DFT results

Crystal	Space group	Case	Theory	Result
AgCu<sub>4</sub>F<sub>8</sub>	C2/m	neutral F vacancy defect (site 1 of 3), calculated in a cell of 26 atoms	LDA	net spin magnetisation per cell 4.953 μB; largest local magnetic moment (spin contribution) 0.605 μB
PdCoNiSn<sub>4</sub>	P1	-	r²SCAN	calculated bandgap energy 0.00 eV